First-principles data

crystal; space group; method; interband imaginary permittivity ε″ at 0.5 eV; interband imaginary permittivity ε″ at 0.75 eV; interband imaginary permittivity ε″ at 1 eV; interband imaginary permittivity ε″ at 1.25 eV; interband imaginary permittivity ε″ at 1.5 eV; interband imaginary permittivity ε″ at 2 eV
Hf1 Mg1 Zn11; C2/m; DFT-r2SCAN; 55; 44; 42; 35; 34; 38